[r2SCAN+rVV10 shifted to the HSE06 gap] C4H8Li2O8 (P-1, no. 2): long-wavelength refractive index = 1.56, ε_inf = 2.42, index of refraction n for 589 nm light = 1.57, static electronic birefringence = 0.057, double refraction for 589 nm light = 0.060, constringence = 64
[r2SCAN shifted to the HSE06 gap] Pb6Sb6S17 (P21212): long-wavelength refractive index = 3.17, ε_inf = 10.1, index of refraction n for 589 nm light = 3.85, static electronic birefringence = 0.370, double refraction for 589 nm light = 0.563, optical absorption edge at 1 μm⁻¹ (direct transitions only) = 2.09 eV